Calculated properties

amorphous InGaZnO4 with a low mass density of 5.53 g cm⁻³, O atom (neighbours Zn at 1.98 Å (which has 4 O), Zn at 2.04 Å (3 O), In at 2.13 Å (4 O), In at 2.28 Å (5 O); 3.39 Å from the defect) at an O vacancy (charge +1; the missing O was bonded to 1 Ga and 2 Zn; nearest metals Ga at 1.6 Å, Zn at 1.9 Å, Ga at 3.0 Å, Zn at 3.2 Å and Ga at 3.7 Å) by LAK on r2SCAN geometries (remark: not checked against measurements; a learned potential made the glass; this form is never the stable one in HSE06) -> oxygen-17 isotropic hyperfine coupling (HFC) -52.6 MHz, smallest-magnitude ¹⁷O A-tensor principal component -43.0 MHz, ¹⁷O hyperfine tensor eigenvalue of second-largest magnitude -43.1 MHz, ¹⁷O hyperfine principal value (largest in magnitude) -71.8 MHz